Calculated properties

Crystal	Space group	Case	Functional	Remark	ΔE_f [eV per atom]	measured
orthorhombic ordered Sn0.25Si0.75Se2	No. 47	-	BLYP	doubtful: it includes the strain energy of another functional's geometry	0.05	-
rhombohedral AlGaIn2Se6	No. 146	-	PBEsol	-	-0.54	-
trigonal Sn2Fe6Zr3C	No. 164	-	PBEsol	-	0.10	-
orthorhombic SnCuAg2	No. 25	-	PET-OMat-S (machine-learned potential)	-	0.04	-
cassiterite (SnO2)	-	-	PBE	-	-1.61	formation enthalpy = -138.8 kcal/mol (rutile)
YN	P4/nmm	-	PBEsol	-	-1.39	YN (fcc, Fm-3m): formation enthalpy = -71.5 kcal/mol (298 K)
hexagonal K2Cs	No. 194	-	LDA	-	-0.01	-
orthorhombic HfTiPb2O6	No. 25	-	TPSS	doubtful: it includes the strain energy of another functional's geometry	-2.49	-
orthorhombic Zr2FeKO6	No. 38	-	PBE	not the ground state; doubtful: it includes the strain energy of another functional's geometry	-2.40	-
BaHoFe4O7	P21	-	PBE+U	-	-2.27	-
AlB4N4P	Cm	-	r2SCAN	doubtful: it includes the strain energy of another functional's geometry	-0.78	-
monoclinic Ga2BP3	No. 9	-	PBE	doubtful: it includes the strain energy of another functional's geometry	-0.29	-
orthorhombic Ta2SrNaO6	No. 65	-	PBE	doubtful: it includes the strain energy of another functional's geometry	-2.87	-
AlAsO4	I-4	-	PBEsol	-	-1.96	AlAsO4 (P3121): formation enthalpy = -1431.1 kJ/mol (298.15 K)
Ge7S3Se4	R3m	R3m order with 14% unlike pairs	MACE-MPA-0 (machine-learned potential)	-	-0.21	-
VZrAs2Cl2	-	two-dimensional (2D) nanosheet	MACE-MPA-0 (machine-learned potential)	-	-0.83	-
trigonal Ge2SbAlTe5	No. 156	-	rev-vdW-DF2	-	-0.18	-
trigonal SnPbCu2Te5	No. 156	-	MACE-MPA-0 (machine-learned potential)	doubtful: it includes the strain energy of another functional's geometry	-0.11	-
tetragonal Ge2Sn	No. 139	-	MACE-MPA-0 (machine-learned potential)	doubtful: it includes the strain energy of another functional's geometry	0.23	-
CoPtGeSi	P4mm	-	LAK	-	-0.08	-
AlGa3O6	R3	-	SevenNet-l3i5 (machine-learned potential)	-	-2.11	-
Bi4SeS	P-3m1	-	r2SCAN+D3(BJ)	-	-0.19	-
cubic ordered In0.5Al0.5Bi	No. 216	-	PBEsol	-	0.09	-
orthorhombic FeLiNO4	No. 62	-	LDA	not the ground state	-1.23	-
ilmenite-type SnMgO3	No. 148	-	r2SCAN+rVV10	-	-2.38	-
rhombohedral SnGeSc2Te5	No. 160	-	rev-vdW-DF2	-	-0.73	-
trigonal BeGeP2	No. 156	-	PBEsol	-	-0.20	-
CoNi3SiGe3	Pm	-	vdW-DF-cx	doubtful: it includes the strain energy of another functional's geometry	-0.34	-
ScSi2TaO8	I-4m2	-	PBE	doubtful: it includes the strain energy of another functional's geometry	-2.86	-
trigonal Zn2PbSSe2	No. 164	-	r2SCAN	-	-0.56	-
high-temperature clinoenstatite (MgSiO3)	No. 15	-	optB88-vdW	-	-3.09	MgSiO3 (enstatite, Pbca): formation enthalpy = -1545.1 kJ/mol (298 K)
monoclinic ordered Ge0.75Si0.25O2	No. 10	-	PBEsol	-	-2.03	-